Calculated properties

| Crystal | Case | Method | Remark | Turning-point distance for a collision energy of 1 eV [angstrom] | Turning-point distance for a collision energy of 3 eV [angstrom] | Turning-point distance for a collision energy of 10 eV [angstrom] | Turning-point distance for a collision energy of 30 eV [angstrom] | Turning-point distance for a collision energy of 100 eV [angstrom] |
|---|---|---|---|---|---|---|---|---|
| isolated neutral Sb–W atom pair | lowest electronic state found, head-on collision, by centre-of-mass energy | scalar-relativistic Hartree-Fock | not checked against measurements; lacks spin-orbit coupling, which matters here | 2.246 | 2.099 | 1.850 | 1.582 | 1.271 |